Calculated properties

## L12 ScIr3, relaxed using the r2SCAN functional
HSE06 + Boltzmann transport with a constant relaxation time results
remark: the same calculation in r2SCAN missed its lab check on Hall coefficients for a constant mean free path
ordinary Hall coefficient for ωcτ ≪ 1 at 295 K (RH < 0 for electrons): 1.49 ×10⁻¹⁰ m³/C

## InGaZnO4 (amorphous, quench rate = 270 K/ps), O atom (bonded to 2 In and 1 Ga; 3.62 Å from the defect) at interstitial H (charge +1; as a hydroxyl; nearest metals Ga at 2.6 Å, Zn at 2.7 Å, In at 2.7 Å, In at 3.0 Å and In at 3.0 Å)
LAK on r²SCAN geometries results
remark: such values missed their lab check; a learned potential made the glass; includes a lasting rearrangement of the glass
C_Q(¹⁷O): 5.23 MHz

## hexagonal GaN, defect pair of a Sn atom occupying a Ga lattice site and a N interstitial, charge 0, atom: Sn with 5 N at 2.05 to 2.08 Å, part of the defect
PBEsol ΔSCF on r²SCAN geometries results
remark: such values missed their lab check, which had only other elements
Sn 3d XPS chemical shift vs. Sn on the Ga site (q = +1): -0.87 eV

## InEt3 adsorbed on hydroxylated β-Ga2O3(010), with 5.8 terminal OH and 5.8 bridging OH per nm², coverage 0.73 per nm², intact
r²SCAN+rVV10 results
sum of the net atomic Bader charges over the adsorbate: -0.03 e
adsorption-induced vacuum level shift: 0.40 eV

## reaction cyclo[C(CH3)(NCH3)N(CH3)Si]* → SiN(C(CH3)(NCH3))(CH3)* on Ru(10-11)
harmonic transition-state theory on optB88-vdW//rev-vdW-DF2 results
remark: the same calculation in rev-vdW-DF2 missed its lab check on barriers; DFT didn't follow the whole path
log10(k_−1/s⁻¹), reverse step, T = 300 °C: 5.0

## gaseous TeMe2, name: dimethyltellurium
CCSD(T)//ωB97X-D3(BJ) results
remark: not checked against measurements; the ion is at best metastable
adiabatic electron affinity EA_ad: -0.44 eV
E(neutral) − E(anion) at the anion's equilibrium geometry: 0.29 eV

## MoP in P-6m2, free-standing 1.12 nm thick (10-10) film, 8 atomic layers thick, inequivalent surfaces, P-terminated top covered by an ordered hydrogen overlayer at 9.7 atoms nm⁻²
DFT (r2SCAN) results
remark: not checked against measurements
E_ads per H atom (vs. ½ H2, negative = exothermic, ZPE excluded): -0.34 eV

## Zr4Al3 in P6/mmm, grain-boundary-free, perfectly rough surfaces (p = 0), orientationally averaged
PBEsol + a Boltzmann size-effect model results
remark: not checked against measurements; its bulk resistivity comes from a calculation that missed its lab check
electrical resistivity as a 5 nm thin film at 295 K: 44.8 uOhm cm
electrical resistivity as a 10 nm thin film at 295 K: 35.9 uOhm cm
electrical resistivity as a 20 nm thin film at 295 K: 31.4 uOhm cm
electrical resistivity as a 50 nm thin film at 295 K: 28.9 uOhm cm

## C-decorated Σ11 (113)[1-10] STGB of FCC Rh, 1.19 at/nm² of solute
DFT (PBEsol) results
remark: the same calculation in r2SCAN missed its lab check
energy change on moving the solute from its most stable bulk Rh site to the most stable segregation site (negative if bound): -0.42 eV

## In-Zn-O in the amorphous phase (In:Zn at. ratio 1:3), O atom (bonded to 1 In and 3 Zn; 3.75 Å from the defect) at interstitial H (charge +1; as a hydroxyl; nearest metals Zn at 2.3 Å, In at 2.7 Å, Zn at 2.7 Å, Zn at 2.8 Å and In at 2.8 Å)
DFT (r2SCAN) results
remark: such values missed their lab check; a learned potential made the glass
C_Q(¹⁷O): 2.03 MHz
EFG asymmetry parameter η: 0.61

## Si(100)-2×1:H, with a single H on every dimer atom, reaction Si-H* + HfI4 → Si-HfI3* + HI, 1.18 nm² periodic slab model
ωB97M-V//r²SCAN+rVV10 results
remark: r2SCAN+rVV10 missed its lab check on barriers
activation barrier relative to the adsorbed state: 1.72 eV
saddle-point energy relative to the isolated reactants: 1.10 eV

## the reaction CH2NH* → CH2N* + H* on Si-terminated NbSi2(10-12)
RPBE//rev-vdW-DF2 results
remark: the surface itself rearranges
activation energy (Ea) relative to the adsorbed reactant state: 0.99 eV
TS energy vs. gas-phase reactant: -0.14 eV

## amorphous indium gallium zinc oxide with an atomic ratio of In:Ga:Zn = 10:1:1, O atom (bonded to 4 In; 2.68 Å from the defect) at an O vacancy holding one H (charge -1; as H on metal; the missing O was bonded to 4 In; nearest metals In at 1.7 Å, In at 1.9 Å, In at 2.2 Å, In at 3.1 Å and In at 3.7 Å)
DFT (r2SCAN) results
remark: not checked against measurements; a learned potential made the glass; it may ionize in a larger cell; metals trap two of the electrons, and in HSE06 such forms are almost never as stable as charge +1; without the cell's charged background, about 0.2 eV higher per unit of positive charge; with the core hole its sign may differ
initial-state O 1s core-level shift (CLS) from the mean O binding energy in the defect-free film: 0.07 eV
ΔEB(O 1s, initial state) with respect to the same site in the defect-free cell: -0.02 eV

## Mo(110) slab with a p(2×1) array of O adatoms in threefold-coordinated hollows (½ monolayer), surface O atom (bonded to 3 Mo, and to Hf of the adsorbate; 0.1 Å above the adsorbate-free surface's top heavy atom; one of 2 alike) beside intact adsorbed HfBr4, surface coverage 0.89 nm⁻²
PBEsol ΔSCF on r²SCAN+rVV10 geometries results
remark: its lab check passed, but had no case like this; partly dissociated, with a bond stretched by over 18%
O 1s XPS peak position on a Fermi-referenced binding-energy scale calibrated with one measured line: 531.24 eV

## Co(CH3NC(CH3)NCH2)(Me-amd) adsorbed on Al/Co-terminated CoAl(110), Me-amd: N,N'-dimethylacetamidinate
rev-vdW-DF2 results
Bader net charge Q_ads: -1.40 e
change in work function due to adsorption of one adsorbate per 1.6 nm²: -1.65 eV
top harmonic vibrational frequency of the adsorbed species: 3053 cm-1

## S substituting for Si at the coincidence interface of B20 CoSi(001) with Ta-terminated WC-type TaN(0001), one impurity atom per 1.54 nm², near-coincidence match of 8:21 surface cells, in-plane rotation 0°, misfit accommodated by straining TaN -0.5% and -1.5%
DFT (r2SCAN) results
remark: not checked against measurements; an idealized interface, with no sites tried inside the TaN; the host has moments that may be an artifact; the interface was relaxed in a higher electronic state; the conductor would break within itself first
fracture-surface segregation energy of a substitutional solute relative to bulk CoSi, solute on the CoSi side (negative if bound): -2.52 eV

## 2H-MoSe2 (P63/mmc) containing 2.0×10²¹ cm⁻³ substitutional Ta_Mo defects (12.5% of Mo sites), bulk layered compound, periodic impurities in the neutral charge state, lattice vectors from r2SCAN+rVV10 before doping, SOC off
TASK on r²SCAN+rVV10 geometries results
remark: not checked against measurements
total moment μ_tot per dopant: 0.33 Bohr magnetons
on-site magnetic moment of tantalum: 0.04 Bohr magnetons
spin moment on the atoms adjacent to Ta: -0.01 Bohr magnetons

## wurtzite-type CoO(0001) surface with a bridging OH coverage of 5.7 nm⁻² (model of the native oxide of Co), reaction C5H7O2* + H2 → Hacac + H* at a full inhibitor layer of acetylacetone (enol) (bound by Hacac + OH* → C5H7O2* + H2O; 2.8 per nm²), 1.40 nm² periodic slab model
HSE06-D3(BJ)//r²SCAN+rVV10 results
remark: r2SCAN+rVV10 missed its lab check on layers' densities and losses; a higher saddle may lie on the way
activation barrier relative to the adsorbed state: 1.32 eV
saddle-point energy relative to the isolated reactants: 1.22 eV

## the reactant complex of the gas-phase silylation Ni(acac)2 + Si2H6 → Ni(SiH3)(acac) + SiH3OC(CH3)(CHC(CH3)(O)), triplet; acac: acetylacetonate
ωB97X-D3(BJ) results
remark: a ground state's spin is unsure
S − S(separated reactants) at 298 K and 1 bar: -164.7 J/(mol K)

## gas-phase dissociative ionization e⁻ + TeH(OEt) → Te(OEt) + H⁺ + 2 e⁻
PBE0-D3(BJ)//ωB97X-D3(BJ) results
remark: not checked against measurements
0 K thermochemical threshold energy: 16.19 eV

## gas-phase dissociation BMe(NMe2) → BMe + NMe2
PBE0-D3(BJ)//ωB97X-D3(BJ) results
remark: not checked against measurements
bond dissociation energy at 0 K: 4.33 eV

## the aqueous cleavage of the Si-O bond of Si(OSi(OH)3)(OH)2-OSi(OH)3 (a cluster model of SiO2) by HF2⁻, 3 further explicit waters, etchant at 1 mol/L, associative path
PBE0-D3(BJ)/SMD//B3LYP-D4 results
remark: this method missed its lab check; the change with temperature is unreliable
base-10 logarithm of the per-bond Eyring rate in s⁻¹ at 80 °C and an etchant concentration of 1 mol L⁻¹: 5.5

## bixbyite In2O3 in Ia-3, defect pair of a Zn atom occupying an In lattice site and an In monovacancy, charge -1, spin 1/2, on the In site with 6 O at a mean 2.18 Å and the In site with 6 O at a mean 2.19 Å, about C1 symmetry, nucleus: O with 1 O at 1.31 Å and 1 In at 2.35 Å, 1.31 Å from the atom with the most spin
hybrid DFT (HSE06) results
l = 1 component of the spin population in the atom's PAW sphere: 0.344 electrons

## HfZrO4 in Pc, vacancy of O next to interstitial H, polar orthorhombic phase, Hf and Zr in alternate (001) planes, charge -3, at a 3-fold site of O, C1 symmetry
PBEsol at r²SCAN's lattice results
length of the shortest H–Zr bond at the defect center in a supercell of 96 lattice sites with single-k-point sampling: 1.980 Å

## gaseous SiPh(OMe)⁺, doublet, cation of: methoxo(phenyl)silicon
ωB97X-D3(BJ) results
ZPE correction: 3.674 eV

## the aqueous conversion of [Ti(SO4)(H2O)5]²⁺ (pentagonal bipyramidal, singlet, ligand bound by 2 sulfuryl O) to [Ti(HSO4)(OH)(H2O)4]²⁺ (octahedral, singlet, ligand bound by 1 sulfuryl O, protonated at sulfuryl O), balanced by liquid water; ligand, in any protonation state: sulfate
r²SCAN-D4/SMD//B3LYP-D4 with no outer waters results
remark: not checked against measurements
ΔG° at 25 °C: 1.8 kJ/mol

## α-cristobalite SiO2 (101) with silanol number αOH = 4.9 nm⁻² (single silanols), adsorbed product of the step Sn-O-H* + Hf(NMe2)4 → Sn-O-Hf(NMe2)3* + HNMe2 (earlier: SnCl4 binds at O-H and loses Cl as HCl, then H2O replaces the grafted group's Cl with OH, releasing HCl (three times)), surface coverage 0.61 nm⁻²
r²SCAN on r²SCAN+rVV10 geometries results
remark: the product may have lower forms
adsorbate-induced vacuum level shift relative to the adsorbate-free surface: -0.96 eV

## the gas-phase reaction InH2(iPr) → InH + C3H8
transition-state theory on ωB97M-V results
remark: not checked against measurements; a structure keeps a stray imaginary mode; a lower saddle may have been missed
lg(k∞/s⁻¹) at T = 200 °C: -13.0
lg(k∞/s⁻¹) at T = 300 °C: -8.4
lg(k∞/s⁻¹) at T = 400 °C: -5.2

## amorphous Si46N32C26H28 (SiCN:H, [H] = 21 at.%), reaction Si-N + H2O → Si-OH + H-N of one molecule with one Si-N bond, attack on Si bonded to 4 N, cleaving one typical 1.79 Å bond to N that links 3 Si, at 115° and 124° to that bond
transition-state theory on r²SCAN+rVV10 results
remark: not checked against measurements; the glass is a bond-switching model; other bonds change too; this glass's gap and easiest reactions may be those of defects; includes the molecule's move from another atom, where it may react more easily; no tunnelling or back reaction
log10 of the first-order rate constant in s⁻¹ at 400 °C for a molecule adjacent to the bond: 2.9
log10 of the first-order rate constant in s⁻¹ at 900 °C for a molecule adjacent to the bond: 7.4

## one Pt atom on free-standing intact monolayer h-BN under 2% biaxial tension, at the energy maximum along the penetration reaction coordinate
r²SCAN+rVV10 results
sheet distortion energy (E_dist): 10.91 eV

## gas-phase protolysis Rh(acac)3 + CH3OH → Rh(CH3O)(acac)2 + Hacac, Hacac: acetylacetone (enol), acac: acetylacetonate
transition-state theory with Eckart tunneling on ωB97M-V//ωB97X-D3(BJ) results
remark: this method missed its lab check on rates; in ωB97M-V at 300 °C it's limited by the products' separation, so only an upper bound; a second search found a slower path, over a saddle
log10 of the reaction efficiency k/k_coll at 100 °C in the high-pressure limit: -18.6
log10 of the reaction efficiency k/k_coll at 200 °C in the high-pressure limit: -14.1
log10 of the reaction efficiency k/k_coll at 300 °C in the high-pressure limit: -11.5
log10 of the reaction efficiency k/k_coll at 400 °C in the high-pressure limit: -10.2

## polar orthorhombic (Pca21) ZrO2 with Ba on 6.25% of the cation sites and compensating vacancies on 3.12% of the O sites, (001) film at +2% biaxial strain, one quasi-random Zr30Ba2O62 cell
r²SCAN+rVV10 results
mean Bader charge on Ba atoms: 1.55 e
mean Bader charge on Zr atoms: 2.68 e
mean Bader charge on O atoms: -1.35 e